First-principles data

O vacancy near the interface of HfO₂/SiO₂ on the (001) surface of Si, 0.3 Å into the Si from interface 1, the upper (001) face of Si against SiO2, total charge 0, reaction: Si-Si + HF → Si-F + H-Si | HSE06 (remark: one path at one site in one model; not checked against measurements) | ΔE = E_final − E_initial -0.40 eV
bare TiN(100) surface, reaction ZnEt2 → C4H9Zn* + H* (by C-H scission, on the surface's metal atoms; ZnEt2 = diethylzinc), 1.16 nm² periodic slab, gas held at 10 Pa | transition-state theory on r²SCAN+rVV10 (remark: this method missed its lab check on sticking probabilities; assumes that the H is carried off) | common logarithm of the net per-site reaction rate in s⁻¹ at 150 °C, competition from other reactions ignored -6.8 | common logarithm of the net per-site reaction rate in s⁻¹ at 250 °C, competition from other reactions ignored -4.6 | common logarithm of the net per-site reaction rate in s⁻¹ at 350 °C, competition from other reactions ignored -4.0 | common logarithm of the net per-site reaction rate in s⁻¹ at 450 °C, competition from other reactions ignored -3.4
a-InGaZnO₄ at a low density of 5.53 g/cm³, Ga atom (bonded to 4 O; 2.37 Å from the defect) at interstitial H (charge -1; as a hydroxyl; nearest metals Ga at 2.4 Å, Ga at 2.5 Å, Zn at 2.5 Å, Zn at 2.7 Å and In at 2.9 Å) | r2SCAN (remark: such values missed their lab check; a learned potential made the glass; metals trap two of the electrons, and in HSE06 such forms are almost never as stable as charge +1; includes a lasting rearrangement of the glass) | gallium-71 quadrupolar coupling C_Q -16.6 MHz | electric field gradient asymmetry parameter 0.57
H-transfer step from adsorbed NH₂N to the Ir(211) surface, NH₂N* → NHN* + H* | rev-vdW-DF2 (remark: not checked against measurements) | reaction energy at infinite separation of the adsorbed species -0.35 eV
Sr₅Ti₄O₁₃ member of the Ruddlesden-Popper homologous series, (001) film at +0.5% biaxial strain, space group Ccc2, the ideal Ruddlesden-Popper cell's axes a ≤ b | PBEsol on r²SCAN+rVV10 geometries (remark: not checked against measurements; its symmetry isn't settled) | mean Born effective charge Z*aa of Sr 2.48 e | average Sr Born charge Z* parallel to b 2.48 e | mean strontium Born dynamical charge along c 2.65 e | mean Born effective charge Z*aa of Ti 7.08 e | average Ti Born charge Z* parallel to b 7.08 e | mean titanium Born dynamical charge along c 6.46 e
H-passivated Si(110) surface with one H bonded to each top-layer Si, band of the bend of SiH bonded to three Si (6 modes per cell) at the reacting site before the step Si-H* + SiMe3(NMe2) → Si-SiMe3* + HNMe2, slab model with a cell area of 1.3 nm² | r²SCAN+rVV10 | intensity-weighted ⟨ν̃_harm⟩ 624 cm-1 | harmonic vibrational frequency upon H-to-D isotopic substitution 466 cm-1
the gas-phase ion-pair formation e⁻ + HNC → CN⁻ + H⁺ + e⁻, parent molecule: hydrogen isocyanide | ωB97M-V//ωB97X-D3(BJ) (remark: not checked against measurements) | thermodynamic threshold energy at 0 K 14.39 eV
TaBr₃ adspecies on the Al termination of Al₃Ta(110) | RPBE//rev-vdW-DF2 (remark: the same calculation in rev-vdW-DF2 missed its lab check) | adsorption energy E_ads (negative = bound) -2.92 eV | energy of formation from Ta(s), HBr(g) and H₂(g) -3.17 eV
Al₇InN₈ in Cm, no. 8, Naᵢ defect, ordered alloy, μ(Na) = -0.84 eV vs. the pure element | r²SCAN with HSE06 band edges + a hydrogenic model with r²SCAN's band mass (remark: a lower state may be missing; not checked against measurements) | formation energy (charge 0, Fermi level at VBM) 6.40 eV
SiGe (F-43m) with C on 6.25% of the Si sites (1.5×10²¹ cm⁻³), ordered alloy, periodic array of neutral dopants, at the undoped r2SCAN lattice, no spin-orbit coupling | TASK on r²SCAN geometries (remark: not checked against measurements) | free carriers per dopant in the host bands 0.00
the aqueous cleavage of the Si-N bond of Si(NH2)2F-NH2 (a cluster model of silicon nitride) by acid hydrolysis with H3O⁺, 3 further explicit waters, etchant at 1 mol/L, an alternative to the lowest path found, associative path | LC-ωPBE-D3(BJ)/SMD//B3LYP-D4 (remark: this method missed its lab check; ωB97M-V's Si-N barriers are far below those from measured etch rates) | effective activation Gibbs energy at 25 °C (maximum rise above the lowest preceding minimum, reactants included) 57.5 kJ mol⁻¹
near-interface Al_Ga plus F in an a-Al₂O₃/a-InGaZnO₄ stack, in the amorphous InGaZnO₄, 0.4 Å away from interface 1 | HSE06 (remark: one site in one model; includes a wider rearrangement of the stack; not checked against measurements) | reaction energy for defect passivation using F₂ molecules as source or sink of atoms, Fermi level at the middle of the amorphous InGaZnO₄ band gap (exothermic negative) -2.72 eV | ΔE of the reaction defect + HF → passivated defect + 1/2 H₂ at EF = midgap of amorphous InGaZnO₄ (ΔE < 0 exothermic) 0.19 eV
non-crystalline In–Ga–Zn oxide with [In]:[Ga]:[Zn] = 5:1:6, In atom (bonded to 6 O; 3.84 Å from the defect) at an O vacancy (charge 0; the missing O was bonded to 1 In, 1 Ga and 1 Zn; nearest metals Zn at 1.5 Å, Ga at 1.7 Å, In at 2.7 Å, Zn at 3.2 Å and Zn at 3.4 Å) | r2SCAN (remark: not checked against measurements; a learned potential made the glass; it may ionize in a larger cell; with the core hole its sign may differ) | initial-state indium 1s core-electron binding energy minus its mean value in the film without defects 0.07 eV | initial-state indium 1s core-electron binding energy minus that of the same atom without the defect -0.25 eV
non-crystalline In–Ga–Zn oxide with [In]:[Ga]:[Zn] = 2:2:1, O atom (bonded to 1 In and 2 Ga; 2.03 Å from the defect) at interstitial H (charge -1; as a hydroxyl; nearest metals Ga at 2.3 Å, In at 2.7 Å, Ga at 2.9 Å, In at 2.9 Å and Ga at 2.9 Å) | r2SCAN (remark: not checked against measurements; a learned potential made the glass; metals trap two of the electrons, and in HSE06 such forms are almost never as stable as charge +1; without the cell's charged background, about 0.2 eV higher per unit of positive charge; with the core hole its sign may differ) | initial-state oxygen 1s core-electron binding energy minus its mean value in the film without defects -0.07 eV | initial-state oxygen 1s core-electron binding energy minus that of the same atom without the defect 0.14 eV
Cu₂O(100) with a bridging OH density of 5.6 nm⁻², as a model of the native oxide on Cu, inhibitor layer of butanethiol (bound by BuSH + OH* → C4H9S* + H2O), 1.43 nm² periodic slab model | optB88-vdW//r²SCAN+rVV10 (remark: r2SCAN+rVV10 missed its lab check on layers' densities and losses) | saturation packing density, limited by available sites or by a loss of over 0.5 eV in energy gain relative to the first molecule 5.6 molecules per nm²
non-crystalline In–Ga–Zn oxide with [In]:[Ga]:[Zn] = 2:1:2, O atom (neighbours Ga at 1.86 Å (which has 4 O), Ga at 1.86 Å (3 O), In at 2.18 Å (6 O); 5.42 Å from the defect) at an O vacancy holding one H (charge 0; as H on metal; the missing O was bonded to 2 In and 2 Zn; nearest metals Zn at 1.9 Å, In at 2.1 Å, In at 2.3 Å, Zn at 2.4 Å and Ga at 2.7 Å) | LAK on r²SCAN geometries (remark: not checked against measurements; a learned potential made the glass; it may ionize in a larger cell; this form is never the stable one in HSE06) | A_iso(¹⁷O) -61.3 MHz | oxygen-17 principal hyperfine parameter A of smallest magnitude -49.7 MHz | intermediate-magnitude ¹⁷O A-tensor principal component -49.9 MHz | largest-magnitude ¹⁷O A-tensor principal component -84.2 MHz
pair of neutral P and Kr atoms in vacuum, lowest unrestricted SCF solution located | scalar-relativistic PBE0 (remark: unlike r2SCAN's) | 2M_S at R = 0.9 Å 1
H-loss channel forming RuHCl⁻ in DEA to gaseous RuH₂Cl | B2GP-PLYP-D3(BJ)//ωB97X-D3(BJ) (remark: not checked against measurements; a species has a lower, rearranged form) | thermodynamic threshold energy at 0 K 0.20 eV
gas-phase reaction Pb(OiPr)2 → PbH(OiPr) + Me2CO | ωB97M-V//PBE0-D3(BJ) (remark: not checked against measurements; the saddle lies below the separated products) | Δ‡H at 298 K (one step) 94.7 kJ mol⁻¹ | single-step barrier height in Gibbs free energy at 298 K and 1 bar 97 kJ mol⁻¹ | single-step barrier height in Gibbs free energy at 500 K and 1 bar 98 kJ mol⁻¹ | single-step barrier height in Gibbs free energy at 700 K and 1 bar 98 kJ mol⁻¹
gaseous Ag(allyl), name: (allyl)silver | ωB97X-D3(BJ) | ZPE 1.892 eV
Ge(100)-(2×1) with every dimer capped by one SH and one H, the SH groups aligned on one side of the row, surface Ge atom (bonded to S and 3 Ge; 2.1 Å below the surface's top heavy atom; one of 4 alike) | HSE06 ΔSCF on r²SCAN+rVV10 geometries (remark: its lab check passed, but had no case like this; a 3p hole stands in for the 3d one) | Ge 3d5/2 BE (vs. E_vac, one-point calibration to experiment) 34.61 eV | ΔBE(Ge 3d5/2) vs. the substrate peak 0.36 eV
non-crystalline In–Ga–Zn oxide with [In]:[Ga]:[Zn] = 3:2:1, Ga atom (bonded to 4 O; 3.26 Å from the defect) at an O vacancy holding two H (charge 0; as two H on metals; the missing O was bonded to 2 In and 1 Zn; nearest metals In at 2.0 Å, Zn at 2.3 Å, In at 2.4 Å, Ga at 2.8 Å and Ga at 3.4 Å) | r2SCAN (remark: such values missed their lab check; a learned potential made the glass) | gallium-71 quadrupolar coupling C_Q -13.7 MHz | electric field gradient asymmetry parameter 0.11
CH₃N(CH₂)CH₂ adspecies on the Al termination of RuAl(100) | optB88-vdW//rev-vdW-DF2 (remark: the same calculation in rev-vdW-DF2 missed its lab check) | ΔE_form with CH₄, NH₃ and H₂ gases as the energy reference 1.94 eV
reaction Ti(CH3NCH2)(N(CH3)2)3* → Ti(N(CH3)2)3* + CH3NCH2* on Si-terminated TiSi(210) (axes b < c < a) | harmonic transition-state theory on RPBE//rev-vdW-DF2 (remark: the barrier may be too low, as DFT didn't follow the whole path) | base-10 logarithm of the forward reaction rate constant in s⁻¹ at 200 °C 13.0 | base-10 logarithm of the forward reaction rate constant in s⁻¹ at 300 °C 13.1 | base-10 logarithm of the forward reaction rate constant in s⁻¹ at 400 °C 13.1 | 300 °C reverse rate constant per site at unit coverages, log10(k/s⁻¹) 2.5
polar orthorhombic (Pca21) HfO2 with Ti on 12.5% of the cation sites, (111) film at +2% biaxial strain, one quasi-random Hf28Ti4O64 cell | r²SCAN+rVV10 | density 9.647 g/cm^3 | effective polar optical phonon frequency 251 cm-1
dissociative electron ionisation of isolated Pb(OH) (products: Pb⁺, OH, 2 e⁻) | PBE0-D3(BJ)//ωB97X-D3(BJ) (remark: not checked against measurements) | thermodynamic threshold energy at 0 K 9.79 eV
displacement of one H₂O from [Zn(H₂O)₆]²⁺(aq) by C₆H₅O⁻(aq) to form [Zn(C₆H₅O)(H₂O)₅]⁺(aq), ligand, in any protonation state: phenolate | ωB97M-V/C-PCM//B3LYP-D4 with no outer waters (remark: the same calculation in ωB97M-V/SMD missed its lab check) | log10 K_assoc at T = 25 °C 11.6
Si-doped GaAs (F-43m, 6.25% of As sites substituted, 1.4×10²¹ cm⁻³), periodically repeated neutral dopants, lattice constants fixed at the undoped r2SCAN values, no SOC | TASK on r²SCAN geometries (remark: not checked against measurements) | number of delocalised holes introduced per dopant 1
ZrO₂:Ba (Pca2₁, 6.25% cation-site substitution, 3.12% of O sites vacant for charge balance), (001) film, equibiaxial strain 0%, one SQS realization, cell contents Zr₃₀Ba₂O₆₂ | r2SCAN (remark: not checked against measurements) | mean static k value at fixed strain 27.1 | κ along the surface normal of the film (static, fixed strain) 30.5 | mean electronic dielectric constant 4.95 | low-frequency dielectric constant along [100], the long axis, at constant strain 23.8 | constant-strain static dielectric constant, b-axis component 27.0 | εc at fixed strain (static, polar axis) 30.5
HfSiO₄ in I4₁/amd, no. 141, nearest-neighbor V_O–Hᵢ pair, charge -2, spin 1/2, about C1 symmetry, nucleus: Si with 4 O at 1.58 to 1.64 Å, 3.23 Å from the atom with the most spin | r²SCAN on HSE06 geometries | Voronoi spin population of the atom 0.005 electrons
the reaction Ti(CH3)Cl3* → Ti(CH3)Cl2* + Cl* on Si-terminated C54-TiSi2(111) | harmonic transition-state theory on optB88-vdW//rev-vdW-DF2 (remark: the same calculation in rev-vdW-DF2 missed its lab check on barriers) | base-10 logarithm of the forward reaction rate constant in s⁻¹ at 200 °C 4.5 | base-10 logarithm of the forward reaction rate constant in s⁻¹ at 300 °C 6.0 | base-10 logarithm of the forward reaction rate constant in s⁻¹ at 400 °C 7.0 | log10 of the reactive sticking probability at 300 °C -2.6
amorphous Ga-Zn mixed oxide with a molar Ga-to-Zn ratio of 1:1, O atom (bonded to 2 Ga and 1 Zn at 1.83 to 1.96 Å), pristine, quenched model 1 | r2SCAN (remark: such values missed their lab check; a learned potential made the glass) | ¹⁷O quadrupole coupling constant (C_Q) 5.28 MHz | electric field gradient asymmetry parameter 0.73